Calculated properties

| compound | space group | system | method | mass-weighted displacement ΔQ between charge states 0 and -1 [amu^½ Å] | max. atomic displacement, 0/-1 [Å] |
|---|---|---|---|---|---|
| cubic Y2O3 | Ia-3 | vanadium (V, which isn't a vacancy) on Y's site, on the Y site with 6 O neighbours at a mean 2.28 Å, net spin 2 μB at charge 0 and 3 μB at charge -1 | r2SCAN meta-GGA | 1.80 | 0.18 |
| zinc blende gallium(III) arsenide | - | Ag_Ga, total magnetic moment 2 μB for q = 0 and 1 μB for q = -1 | DD-r2SCAN | 1.87 | 0.06 |